With r2SCAN meta-GGA, we obtain for the Al_{Ge}–Bi_{Ge} center in α-Ge (expt. lattice, Q = 0) (remark: such values missed their lab check; one k-point can split like atoms by about 0.3 eV) an initial-state Ge 2p binding-energy shift from the perfect crystal (mean over 3 atoms 3.0 Å from the defect's centre) of -0.47 eV, an initial-state Ge 2p binding-energy shift from the perfect crystal (mean over 3 atoms 3.4 Å from the defect's centre) of 0.14 eV, an initial-state Ge 2p binding-energy shift from the perfect crystal (mean over 5 atoms 4.2 Å from the defect's centre) of -0.02 eV and an initial-state Ge 2p binding-energy shift from the perfect crystal (mean over 3 atoms 4.9 Å from the defect's centre) of -0.08 eV.
With LC-ωPBE-D3(BJ)/SMD//B3LYP-D4, we obtain for Ga–P bond cleavage in Ga(OH)2(H2O)-PH2 (a cluster model of GaP) by HBr in aqueous solution (extra explicit H2O: 3, etchant: 1 mol/L, preassociated, pathway: metal binds incoming ligand first) (remark: this method missed its lab check; the vibrations don't confirm a saddle; includes the metal's uptake of water; the metal may hold too few waters) a Gibbs energy of the first transition state relative to the separated reactants (Ga-Br forms, 25 °C) of -14.3 kJ/mol.
With r2SCAN on HSE06 geometries, we obtain for Fe on Ga's site next to Mg on Ga's site in β-Ga2O3 in C2/m (charge -1, spin 5/2, on the Ga site with 6 O at a mean 2.00 Å and the Ga site with 6 O at a mean 2.00 Å, about C1 symmetry, nucleus: O with 2 Ga at 1.84 to 1.97 Å, 1 Fe at 2.07 Å and 1 Mg at 2.14 Å, 2.07 Å from the atom with the most spin) (remark: in a test radical the isotropic part was over 25% off the all-electron value) an isotropic ¹⁷O hyperfine coupling a of -12.7 MHz and an axial ¹⁷O hyperfine coupling b (A∥ = a + 2b) of -2.71 MHz.
Calculations on Ir(acac)3 on the Al-covered Ir(111) surface (Al coverage 11.2 nm⁻²) (1.61 nm² cell, acac: acetylacetonate) with rev-vdW-DF2 (remark: the surface itself rearranges; the layer rearranges into a higher form than its reference, and a lower one may exist; the search may have missed a lower arrangement of the layer) yield a shortest bond from adsorbate C to surface Al of 2.04 Å, a shortest bond from adsorbate O to surface Al of 1.78 Å and a longest C-O bond length within the adsorbate of 1.50 Å.
Calculations on interstitial Au in amorphous Si2N2O (average of the lowest-energy sites of the cells) with PBEsol on r2SCAN geometries (remark: not checked against measurements; a learned potential made the glass) yield a transition level above valence band (+1/-1) of 1.19 eV.
Calculations on a Zn atom (bonded to 4 O; 2.04 Å from the defect) at an O vacancy (charge 0; the missing O was bonded to 4 Zn; nearest metals Zn at 1.6 Å, Zn at 1.7 Å, Zn at 1.8 Å, Zn at 2.0 Å and Zn at 3.4 Å) in a-InZnO (In:Zn = 1:5) with r2SCAN meta-GGA (remark: not checked against measurements; a learned potential made the glass; with the core hole its sign may differ) yield an initial-state Zn 1s binding-energy shift (relative to its element's mean in the defect-free film) of 0.48 eV and an initial-state Zn 1s binding-energy shift (relative to the same atom without the defect) of 0.14 eV.
With ωB97X-D3(BJ), we obtain for the reaction SnCl2 + (CH3)3CNH2 → Sn((CH3)3CNH)Cl + HCl in the gas phase a reaction entropy at 298 K and 1 bar of -30.2 J/(mol K) and a zero-point contribution to the reaction enthalpy of -12.3 kJ/mol.
Calculations on the reaction Pd(CH3CN)* + CH3CN(g) → Pd(CH3CN)2* at a top Pd atom (originally bonded to 4 Cl) on (110) face of alpha-PdCl2 (simulation cell with a 1.55 nm² cross-section parallel to the surface) with RPBE//r2SCAN+rVV10 (remark: not checked against measurements; a state may be metastable) yield a reaction energy of the ligand's uptake of 0.21 eV.
With PBEsol on HSE06 geometries, we obtain for the As_{N}–Li_{Ga} center in wurtzite GaN (charge -1, spin 1/2, about C3v symmetry, nucleus: N with 4 Ga at 1.94 to 1.96 Å, 3.46 Å from the atom with the most spin, mean of 3 alike) an isotropic ¹⁴N hyperfine coupling a of 5.33 MHz, an axial ¹⁴N hyperfine coupling b (A∥ = a + 2b) of 1.71 MHz, a quadrupole coupling eQVzz/h of ¹⁴N of 0.29 MHz and a net spin on the atom (in its Voronoi cell) of 0.034 electrons.
With LAK ΔSCF on r2SCAN geometries, we obtain for a Zn atom (neighbours O at 2.00, 2.02, 2.08, 2.12 and 2.13 Å; nearest metal In at 3.02 Å) in amorphous phase of In-Ga-Zn-O with 4:1:1 cation stoichiometry (defect-free quenched configuration #7) (remark: not checked against measurements; a learned potential made the glass) a core-level Zn 2p binding-energy shift (relative to its element's mean in the defect-free film) of -0.34 eV.
With r2SCAN meta-GGA, we obtain for hydrogen interstitial (H_i) in a-In-Ga-Zn-O with In:Ga:Zn = 2:1:1 (charge +1 (hydroxyl), O–Zn bond length 2.00 Å, O–In 2.26 and 2.40 Å, H to next O 2.06 Å) (remark: a learned potential made the glass; this method's wavenumbers just missed their lab check) a harmonic O-H stretch wavenumber of 3415 cm-1, a O-H bond length of 0.983 Å and a Bader charge of H of 0.61 e.
With DFT (PBEsol), we obtain for a single O atom adsorbed on Al(110) (remark: not checked against measurements) an adsorption energy from the free atom (negative if bound) of -7.523 eV.
With r2SCAN meta-GGA, we obtain for N on O's site in monoclinic ZrO2 in P21/c (on the O site with 3 Zr neighbours at a mean 2.09 Å, net spin 1 μB at charge +4 and 0 μB at charge +3, in a metastable form at charge +4) (remark: it has rearranged away from the named sites; one charge is never the lowest (negative U); the spin is unsure; the host also self-traps holes; such energies were too low in their lab check) a vertical photoionization energy (hole release from charge +4) of 1.90 eV.
With PBEsol ΔSCF on r2SCAN+rVV10 geometries, we obtain for a Si atom (bonded to 3 H and N; one of 3 alike) of intact adsorbed trisilylamine on a-HfO2 (6.7 F/nm²) (areal coverage of 0.84 per square nanometer) (remark: its lab check passed, but had no case like this; one small patch, and a learned potential made the glass; the surface is metastable, as it has a lower form) a core-level Si 2p3/2 binding energy (from the vacuum level of the adsorbate-free surface, calibrated to one measured line) of 107.29 eV.
Calculations on thermal ALD of CuAl2 on Al/Cu-terminated θ-CuAl2(101) from Cu(dmap)2, then Al(CH3)2Cl, then H2 (doses: 10 Pa for 2 s then 100 Pa for 10 s then 100 Pa for 10 s, with 5 s purges, dmap: 1-dimethylamino-2-propoxide) with a mean-field microkinetic model on optB88-vdW//rev-vdW-DF2 (worse than guessing on published processes) (remark: this model missed its lab check; the precursor already loosens a ligand as it lands; the model has no sink for the precursor's carbon, so any that stays limits growth; saturation is unsure, as dense layers rebuild the surface; no growth of CuAl2; that may be false, as this functional puts deposition too far uphill) yield a net Al growth per cycle (200 °C) of 0.00 atoms/nm² and a net Cu growth per cycle (200 °C) of 0.10 atoms/nm².
Calculations on the saddle-point configuration for an inward C hop at the (Ni,Si)-terminated NiSi(010) surface (b < a < c, C coverage 1.7 nm⁻², linking the lowest-energy adsorption site and the lowest-energy site no deeper than 2.15 Å) with rev-vdW-DF2 (remark: the saddle leads to a state with a displaced host atom) yield a largest displacement of a host atom of 1.27 Å and a strain energy of the host lattice of 1.01 eV.
Calculations on V_Si near the interface of HfO2/SiO2 on Si(001) (4-fold Si-coordinated site in Si, 4.4 Å away from interface 1, where the upper Si(001) face meets SiO2) with r2SCAN meta-GGA (remark: one site in one model; a nearby site is lower; a lower state of another sort isn't counted; a broken-symmetry spin state; the same calculation in HSE06 missed its lab check) yield an effective correlation energy U (charge 0) of 0.12 eV.
Calculations on interstitial H in amorphous InGaZnO4 of low density (5.24 g/cm³) (168-atom sample no. 5) with HSE06 + transition-state theory with r2SCAN prefactors (remark: a learned potential made the glass; the activation energy is too high, to judge by measurements) yield a log10 of the defect's diffusivity in cm²/s (at 100 °C, Fermi level at the conduction band minimum, with trapping at charge -1) of -14.8, a log10 of the defect's diffusivity in cm²/s (at 200 °C, Fermi level at the conduction band minimum, with trapping at charge -1) of -12.0, a log10 of the defect's diffusivity in cm²/s (at 300 °C, Fermi level at the conduction band minimum, with trapping at charge -1) of -10.3 and a log10 of the defect's diffusivity in cm²/s (at 400 °C, Fermi level at the conduction band minimum, with trapping at charge -1) of -9.1.
With RPBE, we obtain for a 5-atom Ag cluster on Rh(111) (lowest form found, unreacted with the surface) (remark: the same calculation in r2SCAN+rVV10 missed its lab check) a binding energy per atom against isolated adatoms (positive if bound) of 0.12 eV, an energy to detach one atom as an isolated adatom of 0.20 eV, an energy per atom relative to the bulk metal of -0.08 eV, a binding energy per atom against free atoms (positive if bound) of 2.09 eV and an energy to split into adsorbed clusters of 3 and 2 atoms of 0.25 eV.
With LAK on r2SCAN geometries, we obtain for InGaZnO4 (R3m) containing 1.4×10²¹ cm⁻³ of Ge_Zn defects (11.1% of Zn sites) (non-SOC calculation, crystal with distinct Ga and Zn layers, ordered array of charge-neutral dopants, local symmetry Cs, undoped lattice constants from r2SCAN) (remark: the same calculation in HSE06 missed its lab check) a calculated change in the band gap on doping (between the host-like band edges) of -0.004 eV.
Calculations on the Au_{Si}–In_{Si} center in c-Si (charge 0, spin 1, about C3v symmetry, nucleus: Si with 4 Si at 2.34 to 2.36 Å, 3.93 Å from the atom with the most spin, mean of 6 alike) with HSE06 hybrid DFT (remark: the ground state is unsure) yield a net spin on the atom (in its Voronoi cell) of 0.034 electrons, a net s spin on the atom (in its PAW sphere) of 0.001 electrons, a net p spin on the atom (in its PAW sphere) of 0.010 electrons and a net d spin on the atom (in its PAW sphere) of 0.003 electrons.
Calculations on an O atom (neighbours Zn at 1.89 Å (which has 4 O), Zn at 2.01 Å (4 O), Zn at 2.02 Å (4 O), In at 2.31 Å (5 O); 3.3 Å from the defect) at an O vacancy (charge +2; the missing O was bonded to 2 In and 2 Zn; nearest metals In at 2.1 Å, Zn at 2.4 Å, In at 2.5 Å, Zn at 2.7 Å and Zn at 2.9 Å) in amorphous phase of In-Ga-Zn-O with 5:1:3 cation stoichiometry (spectrum broadened by 1 eV, photon energies calibrated using the experimental ZnO peak) with LAK with a full core hole on r2SCAN geometries (remark: not checked against measurements; a learned potential made the glass; includes a lasting rearrangement of the glass) yield a peak cross-section of the O K-edge absorption (1st of 3 peaks) of 1.13 Mb, a peak cross-section of the O K-edge absorption (2nd of 3 peaks) of 0.84 Mb and a peak cross-section of the O K-edge absorption (3rd of 3 peaks) of 0.54 Mb.
With r2SCAN+rVV10, we obtain for Al/V co-substituted Pca2₁ ZrO2 (Al on 3.12% of cation sites, V on 3.12% of cation sites) (cell relaxed to zero stress, single Zr30AlVO64 SQS, all units switched together via the tetragonal structure) a mean travel of the anions relative to the cations of 0.496 Å and an effective charge of an anion over its travel of -1.95 e.
Calculations on the gas-phase dissociative electron attachment e⁻ + Sb(NEtMe)2(OH) → Sb(NEtMe)2 + OH⁻ with r2SCAN-D4//ωB97X-D3(BJ) (remark: not checked against measurements) yield a thermochemical threshold energy at 0 K of 1.93 eV.